1. fluorine-terminated bixbyite-type In2O3(111) with a F surface density of 3.4 nm⁻², reaction In(hfac)2* + F* → In vacancy + InF(hfac)2(g) at a top In atom (originally bonded to 3 O and 3 F), periodic surface cell, 1.78 nm² in area: HSE06-D3(BJ)//r2SCAN+rVV10 (remark: not checked against measurements; a state may be metastable) E_des of the etch product 4.57 eV
2. F-covered amorphous Al2O3 (7.2 F atoms/nm²), reaction Al(C2H5)* + 2 F* → Al vacancy + AlF2(C2H5)(g) at a top Al atom (originally bonded to 2 O and 2 F), periodic surface cell, 1.11 nm² in area: RPBE//r2SCAN+rVV10 (remark: not checked against measurements; one patch of a glass that a learned potential made; the surface is metastable, as it has a lower form) E_des of the etch product 1.44 eV
3. unmodified (10-10) surface of B4-type (wurtzite) ZnO, reaction Zn(Me2amd)2* + 2 H* (on O) → Zn vacancy holding 2 H + Zn(Me2amd)2(g) (Me2amd = N,N'-dimethylacetamidinate) at a top Zn atom (originally bonded to 3 O), periodic surface cell, 1.34 nm² in area: r2SCAN+rVV10 (remark: not checked against measurements; a state may be metastable; crowded by its periodic images) E_des of the etch product 4.20 eV
4. clean a-HfO2, reaction Hf(tfac)4* + 4 H* (on O) → Hf vacancy holding 4 H + Hf(tfac)4(g) (tfac = trifluoroacetylacetonate) at a top Hf atom (originally bonded to 5 O), periodic surface cell, 1.19 nm² in area: HSE06-D3(BJ)//r2SCAN+rVV10 (remark: not checked against measurements; a state may be metastable; crowded by its periodic images; one patch of a glass that a learned potential made) E_des of the etch product 2.51 eV
5. amorphous HfF4 (a-HfF4), reaction Hf(hfac)3* + F* → Hf vacancy + HfF(hfac)3(g) at a top Hf atom (originally bonded to 6 F), periodic surface cell, 1.39 nm² in area: HSE06-D3(BJ)//r2SCAN+rVV10 (remark: not checked against measurements; a state may be metastable; crowded by its periodic images; includes a rearrangement of the surface; one site of one small amorphous model) E_des of the etch product 1.86 eV
6. CuCl2(001), reaction Cu* + 2 Cl* → Cu vacancy + CuCl2(g) at a top Cu atom (originally bonded to 4 Cl), 1.67 nm² cell: HSE06-D3(BJ)//r2SCAN+rVV10 (remark: not checked against measurements; a lower magnetic state may exist; its electronic state is in doubt) E_des of the etch product 3.71 eV
7. (01-12) surface of α-AlF3 at its pentacoordinate site, reaction AlI3* → Al vacancy + AlI3(g) at a top Al atom (originally bonded to 5 F), periodic surface cell, 1.92 nm² in area: ωB97M-V//r2SCAN+rVV10 (remark: not checked against measurements; a state may be metastable) E_des of the etch product 2.60 eV
8. LaCl3(10-10) surface, reaction La(py)2* + 3 Cl* → La vacancy + LaCl3(py)2(g) (py = pyridine) at a top La atom (originally bonded to 8 Cl), periodic surface cell, 1.96 nm² in area: rev-vdW-DF2//r2SCAN+rVV10 (remark: not checked against measurements; a state may be metastable) E_des of the etch product 3.78 eV
9. δ-ZnCl2(100) surface, reaction Zn(TMEDA)* + 2 Cl* → Zn vacancy + ZnCl2(TMEDA)(g) (TMEDA = tetramethylethylenediamine) at a top Zn atom (originally bonded to 4 Cl), periodic surface cell, 1.82 nm² in area: HSE06-D3(BJ)//r2SCAN+rVV10 (remark: not checked against measurements) E_des of the etch product 1.78 eV
10. (100) surface of β-ZrF4 with one ZrF4 unit added, reaction Zr(C2H5)2* + 2 F* → ZrF2(C2H5)2(g) at the added Zr atom (originally bonded to 6 F), periodic surface cell, 1.54 nm² in area: ωB97M-V//r2SCAN+rVV10 (remark: not checked against measurements) E_des of the etch product 2.62 eV
11. amorphous HfOF2 (a-HfOF2), reaction Hf(hfac)3* + F* → Hf vacancy + HfF(hfac)3(g) at a top Hf atom (originally bonded to 6 F), periodic surface cell, 1.39 nm² in area: RPBE//r2SCAN+rVV10 (remark: not checked against measurements; a state may be metastable; crowded by its periodic images; one site of one small amorphous model) E_des of the etch product -2.70 eV
12. fluorinated (-111)-oriented slab of monoclinic ZrO2 with 18.0 × 10¹⁴ fluorine atoms per cm², reaction Zr(THF)* + 4 F* → Zr vacancy + ZrF4(THF)(g) at a top Zr atom (originally bonded to already come out onto the surface, 6.4 Å from its site, and has 6 F), restructured surface, 1.33 nm² supercell: r2SCAN+rVV10 (remark: not checked against measurements; includes a rearrangement of the surface; the surface has many rebuilt forms, and lower ones may exist; the surface is metastable, as it has a lower form) E_des of the etch product 3.08 eV